| crystal | space group | method | remark | ΔEf [eV/atom] |
|---|---|---|---|---|
| monoclinic GaLiSTe | #6 | GGA-PBE | doubtful: the cell's symmetry or starting geometry may have kept it from a lower structure | -0.62 |